Calculated properties

MnFe6Ge (P-6m2), +1.2% uniaxial strain along [11-20]
functional: DFT (r2SCAN)
mean atomic volume: 12.2 Å³/atom